First-principles data

crystal & system & method & remark & result \\
\hline
h-BN & Mg dopant on a B site, at the measured lattice, charge +1, spin 1, about C3v symmetry, nucleus: Mg with 4 N at 1.99 to 2.11 Å, part of the defect, 1.99 Å from the atom with the most spin & r2SCAN on HSE06 geometries & - & ²⁵Mg nuclear quadrupole coupling constant -11.5 MHz; site spin magnetisation (Voronoi-cell integration) -0.002 electrons \\
amorphous 5:1:3 indium-gallium-zinc oxide & O atom (bonded to 2 In and 1 Ga; 2.68 Å from the defect) at interstitial H (charge -1; as a hydroxyl; nearest metals In at 2.5 Å, In at 2.6 Å, In at 2.6 Å, Ga at 2.7 Å and Zn at 3.0 Å) & HSE06 on r2SCAN geometries & such values missed their lab check; a learned potential made the glass; it may ionize in a larger cell; metals trap two of the electrons, and in HSE06 such forms are almost never as stable as charge +1 & NQCC C_Q for ¹⁷O 5.11 MHz \\
cleavage of the Si–N bond of the silicon nitride cluster model SiF3-NHSiH3 by HF in aqueous solution & 2 additional explicit water molecules, 1 M etchant, associative mechanism & ωB97M-V/C-PCM//B3LYP-D4 & this method missed its lab check; no saddle was found, so a constrained structure stands in for it & ΔG_TS4 relative to the sum of the isolated reactants (Si-N scission, T = 25 °C) 2.8 kJ/mol \\
amorphous In-Ga-Zn oxide (In:Ga:Zn = 1:3:6) & Zn atom (bonded to 4 O; 2.62 Å from the defect) at an O vacancy holding two H (charge +2; as one H on metal and a hydroxyl; the missing O was bonded to 4 Zn; nearest metals Zn at 1.8 Å, Zn at 2.1 Å, Zn at 2.7 Å, Zn at 2.9 Å and Ga at 3.5 Å) & r²SCAN & such values missed their lab check; a learned potential made the glass & ⁶⁷Zn NQCC (C_Q) -37.0 MHz; asymmetry parameter of the nuclear quadrupole interaction 0.32 \\
bare Ru(0001) & band of the rock of CH2 bonded to C and two Ru (mixed with the wag of CH2 bonded to C and two Ru; twist of CH2 bonded to C and two Ru; the highest in wavenumber of 3 such; one mode per cell) at the reacting site after the step Et* → CH2=CH2* + H* (earlier: Et is adsorbed alone), 1.0 nm² cell & r2SCAN+rVV10 & such values missed their lab check in r2SCAN+rVV10; the product may have lower forms & harm. freq. 1119 cm-1; harmonic wavenumber after deuteration (H → D) 888 cm-1 \\
a bilayer of MoSiGeN4 (N-Ge-N-Mo-N-Si-N from the bottom) on MoSi2N4 in AbBcBbA AbBcBbA stacking & sites lettered from the bottom, anions in capitals, strained to a common lattice & r2SCAN+rVV10 & not checked against measurements & E_rel vs. AbBcBbA BcCaCcB stacking 70.03 meV per unit cell; spacing of the atomic planes bounding the van der Waals gap 3.430 Å; dipole potential step (upper vacuum relative to lower vacuum) 570.6 mV \\
AlN(0001) with a 75:25 NH2/NH3 termination of the top Al atoms & recoil ejection of NH2 from the surface, single trajectory, recoil energy 5.31 eV, whole NH2 group kicked along the outward surface normal, 1 N–Al bond to the surface, group's N atom 0.57 Å below the topmost atom, 1.00 nm² cell, 0 K & r2SCAN molecular dynamics & - & restoring force on the NH2 group at t = 6.83 fs 2.51 eV/Å; restoring force on the NH2 group at t = 14.23 fs 2.05 eV/Å; restoring force on the NH2 group at t = 22.91 fs 1.49 eV/Å; restoring force on the NH2 group at t = 33.41 fs 1.24 eV/Å; restoring force on the NH2 group at t = 45.41 fs 0.66 eV/Å; restoring force on the NH2 group at t = 60.41 fs 0.40 eV/Å \\
amorphous 2:1:2 indium-gallium-zinc oxide & O atom (bonded to 1 In and 3 Zn; 3.59 Å from the defect) at an O vacancy (charge +2; the missing O was bonded to 1 In, 1 Ga and 1 Zn; nearest metals Zn at 2.7 Å, Zn at 2.7 Å, Ga at 2.8 Å, In at 3.1 Å and Ga at 3.6 Å) & HSE06 on r2SCAN geometries & such values missed their lab check; a learned potential made the glass; includes a lasting rearrangement of the glass & NQCC C_Q for ¹⁷O -2.14 MHz \\
(Be, Hf)-codoped GaN in the rocksalt structure (12.5% and 12.5% of cation sites, respectively) & stress-free, Ga36Be6Hf6N48 SQS supercell, one configuration & HSE06 on r2SCAN+rVV10 geometries & the same calculation in r2SCAN+rVV10 missed its lab check & energy relative to the wurtzite-type (B4) structure 656.5 meV per formula unit \\
Ni at the Σ17 (530)[001] symmetric tilt grain boundary in bcc Mo & substituting for Mo, 1.15 solute atoms per nm² & PBEsol + Landauer transport & the same calculation in r2SCAN missed its lab check on pure metals' clean boundaries; may not be converged & ΔRA relative to the clean boundary -0.061 fΩ m²; ASR (area-specific resistance) 0.750 fΩ m²; mean reflection coefficient for electrons 48.1 %; specific Landauer conductance (per unit area) 0.6412 ×10¹⁵ S/m² \\
InGaZnO4 (amorphous, quench rate = 3 K/ps) & O atom (bonded to 1 In, 1 Ga and 2 Zn; 2.64 Å from the defect) at an O vacancy with one H 3.6 Å away (charge -1; as H on metal; the missing O was bonded to 2 In and 1 Zn; the metals nearest to the vacant site are Zn at 1.4 Å, Ga at 1.5 Å, In at 2.4 Å, Zn at 2.9 Å and Zn at 3.5 Å) & r²SCAN & such values missed their lab check; a learned potential made the glass; metals trap two of the electrons, and in HSE06 such forms are almost never as stable as charge +1 & NQCC C_Q for ¹⁷O 2.45 MHz; asymmetry parameter of the nuclear quadrupole interaction 0.80 \\
hydroxylated m-HfO2(001) slab with 7.6 bridge-bonded OH per nm² of surface & surface Hf atom (bonded to 6 O, and to F of the adsorbate; 1.5 Å below the adsorbate-free surface's top heavy atom) beside reacted MoF6 (split into F5MoO (with O from the slab, on Hf) and F (on Hf)), surface coverage 0.95 nm⁻² & PBEsol ΔSCF on r2SCAN+rVV10 geometries & its lab check passed, but had no case like this; other products may be lower; less sure for a transition metal in a compound & hafnium 4f7/2 core-electron binding energy shift (ΔCEBE) from the same level in the substrate 0.52 eV \\